First-principles data

r2SCAN+U gives orthorhombic Ruddlesden–Popper La-4310 (space group Cmce) a plasma frequency of 2.07 eV, a rms Fermi velocity of 4.08 ×10⁵ m/s, a resistivity times mean free path of 59.1 ×10⁻¹⁶ Ω m², a lowest plasma frequency of 0.18 eV, a highest plasma frequency of 2.76 eV and a resistivity times mean free path along best axis of 35.3 ×10⁻¹⁶ Ω m².
DFT (r2SCAN) gives SnRh5Mg2Si2 (space group P4/mbm) a reflectance (450 nm) of 48 %, a reflectance (550 nm) of 55 %, a reflectance (633 nm) of 56 % and a reflectance (650 nm) of 56 %.
DFT (r2SCAN) gives Al3GaFe4 (space group Pmmm) a field gradient Vzz (Ga) of -2.63 ×10²¹ V/m², a field gradient's asymmetry (Ga) of 0.28, a quadrupole coupling size (Ga) of 10.9 MHz and a highest NQR line (Ga) of 5.51 MHz.
DFT (r2SCAN) predicts that Au3CuBa4 (space group Pmm2) has a resistivity times mean free path along worst axis of 35.5 ×10⁻¹⁶ Ω m².
r2SCAN+rVV10 gives AuTlSe (space group Imma) an interband onset of 0.43 eV, a sunlight absorbed by an opaque piece of 60 %, a daylight through a 10 nm film of 30 %, a width of hyperbolic range of 0.00 eV and a mean interband ε2 from 800 to 2500 nm of 3.8.
r2SCAN+rVV10 predicts that C32H28Cl2CuN4 (space group P-1) has a magnetisation of 0.018 T.
DFT (r2SCAN) predicts that Ce2LiN3 (space group Immm) has a field gradient Vzz (Li) of -0.37 ×10²¹ V/m², a field gradient's asymmetry (Li) of 0.30, a quadrupole coupling size (Li) of 0.356 MHz, a highest NQR line (Li) of 0.180 MHz, a field gradient Vzz (Ce) of 6.53 ×10²¹ V/m² and a field gradient's asymmetry (Ce) of 0.49.
DFT (r2SCAN) gives NiSr2Si3 (space group Pmm2) an interband ε2 (0.5 eV) of 14, an interband ε2 (0.75 eV) of 14, an interband ε2 (1 eV) of 16, an interband ε2 (1.25 eV) of 14, an interband ε2 (1.5 eV) of 13 and an interband ε2 (2 eV) of 8.9.
DFT (r2SCAN) gives CaBi6V4O20 (space group P-1) a bulk modulus of 51 GPa.
DFT (r2SCAN) predicts that Au5Pd5Ni2 (space group C2/m) has a calculated band gap with spin-orbit coupling of 0.00 eV.
DFT (r2SCAN) gives NiNbGe2 (space group P4/nmm) a log moment slope with log volume of 0.61 and a hydrostatic bulk modulus of 163 GPa.
r2SCAN+SOC gives AlGeTe (space group R-3m) a valence spin splitting of 0.00 meV, a valence spin splitting coefficient α of 0.00 eV Å, a conduction spin splitting of 0.00 meV and a conduction spin splitting coefficient α of 0.00 eV Å.
r2SCAN+rVV10 predicts that C8H8FNO (space group Cc) has a gap slope with pressure of -172 meV/GPa, a calculated gap slope with log volume of 2.09 eV and a hydrostatic bulk modulus of 12.1 GPa.
DFT (r2SCAN) predicts that Pt8SrBa3 (space group R3m) has a colour CIELAB (L*) of 83, a colour CIELAB (a*) of -8, a colour CIELAB (b*) of 15 and a colour CIELAB (C*) of 17.
DFT (r2SCAN) gives NiAgAs2 (space group P-3m1) a plasma frequency of 5.40 eV, a rms Fermi velocity of 7.69 ×10⁵ m/s, a resistivity times mean free path of 13.5 ×10⁻¹⁶ Ω m², a lowest plasma frequency of 4.08 eV, a highest plasma frequency of 5.94 eV and a resistivity times mean free path along best axis of 11.3 ×10⁻¹⁶ Ω m².
r2SCAN+U+rVV10 predicts that VBaKCl6 (space group P-31c) has a mean Bader basin volume (K) of 21.5 Å³, a mean Bader basin volume (Ba) of 28.8 Å³, a mean Bader basin volume (V) of 9.3 Å³ and a mean Bader basin volume (Cl) of 33.6 Å³.